DFT results

Sc4Ni3Ir [Im-3m]; r2SCAN; mass per unit volume 7.15 g/cm³; formation energy with respect to competing phases 8 meV/atom; E_coh 5.29 eV atom⁻¹; total DOS at the Fermi energy 0.60 per eV per atom
CrCoGa2 [Fm-3m]; r2SCAN; mass per unit volume 7.99 g/cm³; formation energy with respect to competing phases 51 meV/atom; E_coh 3.58 eV atom⁻¹; total DOS at the Fermi energy 0.26 per eV per atom
melilite-type Ca2ZnSi2O7; r2SCAN; mass per unit volume 3.42 g/cm³; formation energy with respect to competing phases 8 meV/atom; E_coh 5.90 eV atom⁻¹ [expt.: density = 3.357 g/cm³ (hardystonite, X-ray)]
ordered Rb2K0.875Na0.125RhCl6 [P-3m1]; HSEsol; mass per unit volume 2.74 g/cm³; formation energy with respect to competing phases 5 meV/atom
Ca5Co3Si4O16 [P-1]; r2SCAN; mass per unit volume 3.52 g/cm³; formation energy with respect to competing phases 27 meV/atom; E_coh 5.98 eV atom⁻¹
Bi3In5O12 [Ia-3d]; r2SCAN; mass per unit volume 7.97 g/cm³; formation energy with respect to competing phases 118 meV/atom; E_coh 4.17 eV atom⁻¹
rock-salt PbTe [Fm-3m]; vdW-DF-cx; mass per unit volume 8.23 g/cm³; formation energy with respect to competing phases -218 meV/atom [expt.: density = 8.16 g/cm³ (300 K)]
RbZnAs [P-6m2]; r2SCAN+rVV10; mass per unit volume 4.50 g/cm³; formation energy with respect to competing phases -81 meV/atom; E_coh 2.42 eV atom⁻¹
Pd5Se2 [C2/c]; r2SCAN+rVV10; mass per unit volume 10.13 g/cm³; formation energy with respect to competing phases 34 meV/atom; E_coh 4.16 eV atom⁻¹; total DOS at the Fermi energy 0.52 per eV per atom
GaZr3Te3 [P21/m]; PBEsol; mass per unit volume 6.89 g/cm³; formation energy with respect to competing phases 114 meV/atom; total DOS at the Fermi energy 0.40 per eV per atom
Ag4Ga3Cr(SO4)8 [C2/m]; r2SCANh; mass per unit volume 4.10 g/cm³; formation energy with respect to competing phases 0 meV/atom
Mg2IrAl [P63/mmc]; r2SCAN; mass per unit volume 6.42 g/cm³; formation energy with respect to competing phases -33 meV/atom; E_coh 4.10 eV atom⁻¹; total DOS at the Fermi energy 0.54 per eV per atom